With DFT (r2SCAN), we obtain for vanadium(II) selenide (space group P63/mmc) ((0001) biaxial strain, ε∥ = -2.4%, ε⊥ = 0) (remark: not the ground state) a min. optical phonon freq. at Γ (imag. as negative) of 165.8 cm-1.
Calculations on Ti2HfMo2 (space group R-3m) with DFT-PBEsol yield a min. optical phonon freq. at Γ (imag. as negative) of 133.4 cm-1, a basal-plane resistivity due to electron-phonon scattering at 300 K of 69.59 uOhm cm, a ρph(300 K) along c of 34.47 uOhm cm, an electron-phonon coupling parameter of 0.829 and an average distance an electron travels between collisions at 300 K of 2.096 nm.
With WC, we obtain for PbCaS2 (space group R-3m) a min. optical phonon freq. at Γ (imag. as negative) of 86.10 cm-1.
Calculations on ScInSe2 (space group P63/mmc) with DFT-PBEsol yield a min. optical phonon freq. at Γ (imag. as negative) of 41.52 cm-1.
With DFT-PBEsol, we obtain for PtRhCu6 (space group P4/mmm) a min. optical phonon freq. at Γ (imag. as negative) of 100.8 cm-1, a basal-plane resistivity due to electron-phonon scattering at 300 K of 7.470 uOhm cm, a ρph(300 K) along c of 6.940 uOhm cm, an electron-phonon coupling parameter of 0.218 and an average distance an electron travels between collisions at 300 K of 13.34 nm.
With hybrid DFT (HSE06), we obtain for tungsten(IV) oxide (space group Fm-3m) ((001) biaxial strain, ε∥ = +1%, ε⊥ = 0) a min. optical phonon freq. at Γ (imag. as negative) of -274.5 cm-1.
Calculations on Cd3In2GaP3Se3 (space group Cm) (at 2 GPa) with hybrid DFT (HSE06) yield a min. optical phonon freq. at Γ (imag. as negative) of 45.09 cm-1.
With hybrid DFT (HSE06), we obtain for SrGa2B2N (space group I4/mmm) (P = 5 GPa) a min. optical phonon freq. at Γ (imag. as negative) of 116.1 cm-1.